Within r2SCAN ΔSCF on r2SCAN+rVV10 geometries, a surface Al atom (bonded to 9 Al, and to C of the adsorbate; 0.2 Å above the adsorbate-free surface's top heavy atom; one of 2 alike) beside intact adsorbed CF2 on bare Al(111) (coverage 0.91 per nm²) (remark: its lab check passed, but had no case like this; at best metastable, as a reacted form is lower) is found to have an Al 2p3/2 BE (vs. EF, one-point calibration to experiment) of 72.58 eV, a binding energy offset of the aluminum 2p3/2 photoemission peak from the substrate's own peak of -0.07 eV, an initial-state term of ΔEB(Al 2p3/2) relative to the substrate line of -0.12 eV and a final-state contribution to the Al 2p3/2 core-level shift relative to the substrate peak of 0.05 eV.
Within HSE06 ΔSCF on r2SCAN+rVV10 geometries, a surface Al atom (bonded to 3 N, and to C of the adsorbate; level with the adsorbate-free surface's top heavy atom) beside intact adsorbed hexafluorobutadiene on clean (10-10) surface of AlN (coverage 1.08 per nm²) (remark: its lab check passed, but had no case like this; its calibration, in a metal, may not carry over; at best metastable, as a reacted form is lower) is found to have an Al 2p3/2 binding energy (referenced to the vacuum level of the adsorbate-free surface, calibrated to one measured line) of 78.20 eV.
An Al atom (in C4H10AlO3; bonded to 2 C and O, and to 2 O of the surface) of the adsorbed product of the step O-AlEt2* + O3 → O-AlEt(CH2CH2-OOOH)* (earlier: AlEt3 monomer binds at O-H and loses Et as C2H6) on hydroxyl-covered (0001) face of alpha-Al2O3 bearing 15.3 bridged OH groups per square nanometre (coverage 0.73 per nm²) was studied in HSE06 ΔSCF on r2SCAN+rVV10 geometries (remark: its lab check passed, but had no case like this; its calibration, in a metal, may not carry over; the product may have lower forms), where its Al 2p3/2 binding energy (referenced to the vacuum level of the adsorbate-free surface, calibrated to one measured line) equals 77.16 eV.